Compound, Symmetry, Case, Theory, Remark, Result, observed
tetragonal NaLiGa2Te4(100) surface, I-4, film thickness 10.1 Å, r2SCAN meta-GGA, -, electron affinity (EA) 3.65 eV, -
cubic HfCoSi, F-43m, -, rev-vdW-DF2, -, net magnetic moment μ 0.28 μB/atom, -
rhombohedral Li3SbSe3, R-3, -, PET-OMat-S (machine-learned potential), -, heat of formation -0.87 eV per atom, -
InGa2Se2S, -, two-dimensional structure, HSE06@PBE, -, calculated E_gap 2.58 eV, -
trigonal BeZn3S3Se, P3m1, -, DFT (PBEsol), -, mean atomic volume 18.7 A^3/atom, -
trigonal ZrS2, P-3m1, "two-dimensional structure, 1 layer thick", r2SCAN meta-GGA, -, electron affinity (EA) 5.30 eV, -
tetragonal LaAu2Si2, I4/mmm, "antimony dopant on a silicon site, -1% (001) epitaxial strain, dopant fraction 1/10", r2SCAN meta-GGA, doubtful: it includes the strain energy of another functional's geometry, substitutional energy 0.53 eV, -
rhombohedral MgZnSn2O6, R3, "indium dopant on a tin site (site 2 of 2), on 1 of 8 sublattice sites", DFT (PBE), -, cell spin magnetic moment 1 μB; maximum site-projected spin moment 0.086 μB, -
orthorhombic GaAlN2, Pmc2_1, "neutral gallium monovacancy, 32 atoms per supercell, pure elements as reference", r2SCAN meta-GGA, doubtful: it includes the strain energy of another functional's geometry, ΔE_f 7.35 eV, -
trigonal TaMoN2(10-10) surface, P-3m1, film thickness 7.4 Å, DFT (PBE), -, average DOS within approximately ±0.2 eV of the Fermi level 0.442 states/eV per atom, -
D03 TaW3, -, -, DFT (PBE), -, calculated E_gap 0.00 eV, -
MnP-type PdSi(010) surface, -, film thickness 3.5 Å, DFT (PBEsol), -, mean nearest-neighbour distance 2.332 angstrom; film thickness t from the outermost nuclear positions 1.464 angstrom; smallest interatomic separation 2.332 angstrom, -
wurtzite AlP, P63mc, "(11-20) surface, 17.4 Å film", PBEsol+D3(BJ), doubtful: it includes the strain energy of another functional's geometry, E_surf 1.23 J/m^2, -
Na2Li2Se3S, P3m1, -, PBE+D3(BJ), -, direction-averaged hole mass m_h (harmonic mean) 1.312 mₑ, -
rhombohedral Hf2CoCuGe2(11-20) surface, R3m, film thickness 4.1 Å, PET-OMat-S (machine-learned potential), -, E_surf 1.71 J/m^2, -
Janus PtSSe, P3m1, "phosphorus dopant on a sulfur site, on 1 of 9 sublattice sites", PBE+D3(BJ), -, substitutional energy 0.24 eV, -
cubic CoCuAl(110) surface, F-43m, film thickness 5.8 Å, WC, -, average DOS within approximately ±0.2 eV of the Fermi level 0.846 states/eV per atom; spin polarization near the Fermi level -47.00 %; maximum site-projected spin moment 1.300 μB, -
trigonal Si2CGe(11-20) surface, P3m1, film thickness 5.1 Å, DFT (PBE), doubtful: it includes the strain energy of another functional's geometry, E_surf 0.49 J/m^2, -
monoclinic NbRuO4, P2_1/c, -, DFT (PBE), -, net magnetic moment μ 0.15 μB/atom, -
trigonal GaAlAsSb(11-20) surface, P3m1, film thickness 8.4 Å, HSEsol, -, calculated E_gap 1.57 eV, -
monoclinic FePdSi2(001) surface, P2_1, film thickness 14.0 Å, DFT-LDA, doubtful: it includes the strain energy of another functional's geometry, E_surf 2.21 J/m^2, -
orthorhombic TiMoSi2(100) surface, Pmn2_1, film thickness 3.9 Å, PET-MAD-S 1.6 (machine-learned potential), -, E_surf 1.98 J/m^2, -
monoclinic PbSiGe2(010) surface, Cm, film thickness 4.2 Å, r2SCAN meta-GGA, -, electron affinity (EA) 4.32 eV, -
Li2CaGeO4, I-42m, "(100) surface, 5.1 Å film", rigid-ion Morse (force field), -, E_surf 1.09 J/m^2, -
monoclinic ZrO2(010) surface, -, film thickness 7.9 Å, PET-OMAD-S+D3(BJ) (machine-learned potential), -, E_surf 3.02 J/m^2, "ZrO2 (monoclinic, P21/c): mean surface energy = 2.9 J/m² (surface enthalpy, hydrated surface, averaged over facets, calorimetry on nanoparticles)"
α-NaS, P-62m, "(10-10) surface, 11.1 Å film", HSE06 hybrid DFT, -, calculated E_gap 1.45 eV, -
beta-MoGe2(110) surface, -, film thickness 11.8 Å, r2SCAN meta-GGA, -, average DOS within approximately ±0.2 eV of the Fermi level 0.617 states/eV per atom, -
tetragonal AlTaO4, I4_1md, "silicon dopant on an aluminum site, on 1 of 6 sublattice sites", revPBE, doubtful: it includes the strain energy of another functional's geometry, substitutional energy 2.84 eV, -
tetragonal GeS2, P4_2/nmc, "two-dimensional structure, 2 monolayers", HSE06@PBE, -, IP 6.33 eV, -
orthorhombic Ta3VO8, C222, -, DFT (PBEsol), doubtful, average DOS within approximately ±0.4 eV of the Fermi level 0.302 states/eV per atom, -
cinnabar CdTe(10-10) surface, P3_121, film thickness 9.1 Å, r2SCAN meta-GGA, doubtful: it includes the strain energy of another functional's geometry, E_surf 0.41 J/m^2, -
TaWC, P3m1, "(11-20) surface, 7.7 Å film", r2SCAN meta-GGA, -, E_surf 3.65 J/m^2, -